formula & case & method & remark & initial-state O 1s binding-energy shift (relative to its element's mean in the defect-free film) [eV] & initial-state O 1s binding-energy shift (relative to the same atom without the defect) [eV] \\
\hline
low-density amorphous structure of InGaZnO4 at 5.24 grams per cubic centimetre & O atom (bonded to 2 In and 1 Ga; 3.21 Å from the defect) at an O vacancy holding one H (charge -1; as H on metal; the missing O was bonded to 2 In and 1 Zn; nearest metals In at 1.6 Å, In at 1.8 Å, Zn at 2.2 Å, Zn at 2.6 Å and In at 3.4 Å) & r2SCAN meta-GGA & not checked against measurements; a learned potential made the glass; metals trap two of the electrons, and in HSE06 such forms are almost never as stable as charge +1; without the cell's charged background, about 0.2 eV higher per unit of positive charge; with the core hole its sign may differ & 0.11 & -0.06 \\